{"compound": "HfTiGe2Si2", "space_group": "F222", "system": "-1.2% biaxial strain in the (001) plane", "method": "GGA-PBE", "lattice parameter a [Å]": 4.984, "b [Å]": 8.524, "lattice parameter c [Å]": 8.959, "ρ [g/cm^3]": 7.467, "average nearest-neighbor distance ⟨d_NN⟩ [Å]": 2.648, "shortest Hf–X distance (X in the first shell) [Å]": 2.674}
{"compound": "monoclinic In2Ga4PAs5", "space_group": "Pm", "method": "GGA-PBE", "lattice parameter a [Å]": 7.183, "b [Å]": 4.141, "lattice parameter c [Å]": 10.13, "ρ [g/cm^3]": 5.035, "average nearest-neighbor distance ⟨d_NN⟩ [Å]": 2.482, "interaxial angle β in the conventional cell [deg]": 90.09}
{"compound": "triclinic In3As2Sb", "space_group": "P1", "system": "biaxially strained by +2.25% in the (010) plane", "method": "r2SCAN meta-GGA", "lattice parameter a [Å]": 4.365, "b [Å]": 7.845, "lattice parameter c [Å]": 11.96, "ρ [g/cm^3]": 5.390, "average nearest-neighbor distance ⟨d_NN⟩ [Å]": 2.706, "shortest In–X distance (X in the first shell) [Å]": 2.676}
{"compound": "Ga2AlInSb4", "space_group": "Pmm2", "system": "+3% uniaxial strain along [010]", "method": "GGA-PBE", "lattice parameter a [Å]": 4.473, "b [Å]": 18.62, "lattice parameter c [Å]": 6.183, "ρ [g/cm^3]": 4.956, "average nearest-neighbor distance ⟨d_NN⟩ [Å]": 2.733, "shortest Ga–X distance (X in the first shell) [Å]": 2.699}